{"compound": "SrIrGe2", "space_group": "Cmcm", "system": "193Ir Mössbauer spectrum", "method": "r²SCAN", "Ir isomer shift δ (vs. Ir metal) [mm/s]": 0.28}
{"compound": "IrCuAu", "space_group": "P4/nmm, tetragonal", "system": "193Ir Mössbauer spectrum", "method": "r²SCAN", "Ir isomer shift δ (vs. Ir metal) [mm/s]": 0.07}
{"compound": "Zr4IrZn3", "space_group": "Pmmm", "system": "193Ir Mössbauer spectrum", "method": "r²SCAN", "Ir isomer shift δ (vs. Ir metal) [mm/s]": 1.88}
{"compound": "Tb5Ir4Ge10", "space_group": "P4/mbm, tetragonal", "system": "193Ir Mössbauer spectrum", "method": "r²SCAN", "Ir isomer shift δ (vs. Ir metal) [mm/s]": -0.08}
{"compound": "Sc2FeIrGa4", "space_group": "Amm2, orthorhombic", "system": "193Ir Mössbauer spectrum", "method": "r²SCAN", "Ir isomer shift δ (vs. Ir metal) [mm/s]": 0.29}
{"compound": "CaIr6Al12", "space_group": "R-3m, rhombohedral", "system": "193Ir Mössbauer spectrum", "method": "r²SCAN", "Ir isomer shift δ (vs. Ir metal) [mm/s]": 0.76}
{"compound": "Sr2Ir2GaSi", "space_group": "P4mm, tetragonal", "system": "193Ir Mössbauer spectrum", "method": "r²SCAN", "Ir isomer shift δ (vs. Ir metal) [mm/s]": -0.12}
{"compound": "AuSnIrSe3", "space_group": "Cmcm, orthorhombic", "system": "193Ir Mössbauer spectrum", "method": "r²SCAN", "Ir isomer shift δ (vs. Ir metal) [mm/s]": -0.99}
{"compound": "Y2Ir3Si", "space_group": "P63/mmc", "system": "193Ir Mössbauer spectrum", "method": "r²SCAN", "Ir isomer shift δ (vs. Ir metal) [mm/s]": 0.55}
{"compound": "Mg4IrAg", "space_group": "C2/m, monoclinic", "system": "193Ir Mössbauer spectrum", "method": "r²SCAN", "Ir isomer shift δ (vs. Ir metal) [mm/s]": -0.06}
{"compound": "CuIrS2", "space_group": "R-3m, rhombohedral", "system": "193Ir Mössbauer spectrum", "method": "r²SCAN", "Ir isomer shift δ (vs. Ir metal) [mm/s]": -0.52}
{"compound": "Cr2Ir", "space_group": "Fd-3m, cubic", "system": "193Ir Mössbauer spectrum", "method": "r²SCAN", "Ir isomer shift δ (vs. Ir metal) [mm/s]": 0.35, "quadrupolar splitting for Ir [mm/s]": 0.00}
{"compound": "SmIrSi3", "space_group": "I4mm, tetragonal", "system": "193Ir Mössbauer spectrum", "method": "r²SCAN", "Ir isomer shift δ (vs. Ir metal) [mm/s]": 0.73}
{"compound": "LaIr6Ge6", "space_group": "P6/mmm, hexagonal", "system": "193Ir Mössbauer spectrum", "method": "r²SCAN", "Ir isomer shift δ (vs. Ir metal) [mm/s]": -1.01}
{"compound": "IrPdSi", "space_group": "Pnma, orthorhombic", "system": "193Ir Mössbauer spectrum", "method": "r²SCAN", "Ir isomer shift δ (vs. Ir metal) [mm/s]": -0.38}
{"compound": "ScIrSi3", "space_group": "I4mm", "system": "193Ir Mössbauer spectrum", "method": "r²SCAN", "Ir isomer shift δ (vs. Ir metal) [mm/s]": 0.96}
{"compound": "SrCoIrB2", "space_group": "I-4m2, tetragonal", "system": "193Ir Mössbauer spectrum", "method": "r²SCAN", "Ir isomer shift δ (vs. Ir metal) [mm/s]": 1.23}
{"compound": "ZrRhIrSn", "space_group": "F-43m, cubic", "system": "193Ir Mössbauer spectrum", "method": "r²SCAN", "Ir isomer shift δ (vs. Ir metal) [mm/s]": 0.15}
{"compound": "CoIrAs6", "space_group": "C2/m, monoclinic", "system": "193Ir Mössbauer spectrum", "method": "r²SCAN", "Ir isomer shift δ (vs. Ir metal) [mm/s]": 0.03}
{"compound": "Ni3IrGe2", "space_group": "Pmc21, orthorhombic", "system": "193Ir Mössbauer spectrum", "method": "r²SCAN", "Ir isomer shift δ (vs. Ir metal) [mm/s]": -1.11}
{"compound": "SrIrCu2", "space_group": "R3m, rhombohedral", "system": "193Ir Mössbauer spectrum", "method": "r²SCAN", "Ir isomer shift δ (vs. Ir metal) [mm/s]": 1.05}
{"compound": "La4IrPtAg2", "space_group": "P2/m", "system": "193Ir Mössbauer spectrum", "method": "r²SCAN", "Ir isomer shift δ (vs. Ir metal) [mm/s]": 3.67}
{"compound": "Sr2Ni3IrSb4", "space_group": "P-4m2, tetragonal", "system": "193Ir Mössbauer spectrum", "method": "r²SCAN", "Ir isomer shift δ (vs. Ir metal) [mm/s]": -0.65}
{"compound": "IrPTe", "space_group": "Pbca, orthorhombic", "system": "193Ir Mössbauer spectrum", "method": "r²SCAN", "Ir isomer shift δ (vs. Ir metal) [mm/s]": -0.11}